Simulation summary

* MoOBr2* on the Si-terminated hexagonal MoSi2(10-11) surface: detailed balance with unit sticking on rev-vdW-DF2 (remark: this method missed its lab check on binding energies) log10 of the desorption rate constant in s⁻¹ at 200 °C -27.5, log10 of the desorption rate constant in s⁻¹ at 300 °C -19.4, log10 of the desorption rate constant in s⁻¹ at 400 °C -13.8
* CH3CHCHCCH adsorbed on Mo(321): detailed balance with unit sticking on rev-vdW-DF2 (remark: this method missed its lab check on binding energies) log10 of the desorption rate constant in s⁻¹ at 200 °C -29.7, log10 of the desorption rate constant in s⁻¹ at 300 °C -21.0, log10 of the desorption rate constant in s⁻¹ at 400 °C -15.0
* RuOF3 adsorbed on Ru(0001): detailed balance with unit sticking on rev-vdW-DF2 (remark: this method missed its lab check on binding energies) log10 of the desorption rate constant in s⁻¹ at 200 °C -28.7, log10 of the desorption rate constant in s⁻¹ at 300 °C -20.5, log10 of the desorption rate constant in s⁻¹ at 400 °C -14.7
* CFCOH adsorbed on Rh(211): detailed balance with unit sticking on optB88-vdW//rev-vdW-DF2 (remark: the same calculation in rev-vdW-DF2 missed its lab check on binding energies) log10 of the desorption rate constant in s⁻¹ at 200 °C -29.4, log10 of the desorption rate constant in s⁻¹ at 300 °C -21.0, log10 of the desorption rate constant in s⁻¹ at 400 °C -15.1